Simulation summary

LiInS2, (11-20) film, about 8 Å thick (on the ordered crystal's own axes) / r2SCAN / electron affinity χ 3.72 eV